LDA gives Fe4P in Pm-3m a formation energy per atom of 0.50 eV atom⁻¹. PET-MAD-S 1.6 (machine-learned potential) gives hexagonal Cl1 Mg2 P1 in P6̄m2, #187 a formation energy per atom of -1.13 eV atom⁻¹. PBEsol gives hexagonal Hg1 In1 O2 in P6₃/mmc, #194 a formation energy per atom of -1.02 eV atom⁻¹. PBE+D4 gives monoclinic Be1 Cu1 N1 in P2₁/c, #14 (remark: doubtful: it includes the strain energy of another functional's geometry) a formation energy per atom of -0.38 eV atom⁻¹. r2SCAN predicts that trigonal As1 Mn1 Sb1 V1 in P3m1, #156 (remark: doubtful: it includes the strain energy of another functional's geometry) has a formation energy per atom of -0.28 eV atom⁻¹. PBE gives monoclinic Ge2 Ni3 Pt1 Si2 in Pm, #6 a formation energy per atom of -0.44 eV atom⁻¹. r2SCAN gives triclinic Ga1 In1 O6 Sc2 in P1, #1 (P1-type order, 57% pairs of dissimilar atoms) (remark: doubtful: it includes the strain energy of another functional's geometry) a formation energy per atom of -2.80 eV atom⁻¹. AM05 predicts that orthorhombic In1 N3 Sc1 Y1 in Imm2, #44 (remark: doubtful: it includes the strain energy of another functional's geometry) has a formation energy per atom of -1.11 eV atom⁻¹. r2SCAN+D3(BJ)-ATM+SOC gives rhombohedral Al1 Au1 Br4 in R3̄m, #166 (remark: doubtful: it includes the strain energy of another functional's geometry) a formation energy per atom of -0.52 eV atom⁻¹. PBE gives hexagonal C1 In1 La1 Nb1 in P6₃mc, #186 a formation energy per atom of -0.29 eV atom⁻¹. LDA predicts that monoclinic B3 Pt4 in C2/c, #15 (remark: doubtful: it includes the strain energy of another functional's geometry) has a formation energy per atom of -0.06 eV atom⁻¹. r2SCAN predicts that tetragonal Cs1 F13 P4 in I4̄, #82 has a formation energy per atom of -2.55 eV atom⁻¹. PW91 gives trigonal I1 Li1 Ni1 O6 in P312, #149 a formation energy per atom of -0.64 eV atom⁻¹. r2SCAN gives orthorhombic Ba3 In2 O3 S3 in Imm2, #44 a formation energy per atom of -1.92 eV atom⁻¹. WC gives rhombohedral Ge1 Si1 Sn2 in R3m, #160 (remark: doubtful: it includes the strain energy of another functional's geometry) a formation energy per atom of 0.07 eV atom⁻¹. r2SCAN gives trigonal Al2 Co6 Hf1 Nb1 Ta2 in P3m1, #156 (remark: doubtful: it includes the strain energy of another functional's geometry) a formation energy per atom of -0.26 eV atom⁻¹.